r²SCAN with independent particles and HSEsol's gap, at 1064 nm run on HgZnSi2As4 (Pc), gap: own, wavelength: 1064, thickness: 500 finished: refractive index n at 1064 nm (below the direct band gap) = 3.54, optical birefringence at λ = 1064 nm (provided ħω is below the direct bandgap) = 0.059
r²SCAN with independent particles and HSEsol's gap, at 1064 nm run on ZnHgAs₄ (Pc), gap: own, wavelength: 1064, thickness: 500 finished: refractive index n at 1064 nm (below the direct band gap) = 3.67, optical birefringence at λ = 1064 nm (provided ħω is below the direct bandgap) = 0.095
r²SCAN with independent particles and HSEsol's gap, at 1064 nm run on Cu2Hg3Ga2S2Cl6 (P-1), gap: own, wavelength: 1064, thickness: 500 finished: refractive index n at 1064 nm (below the direct band gap) = 2.20, optical birefringence at λ = 1064 nm (provided ħω is below the direct bandgap) = 0.730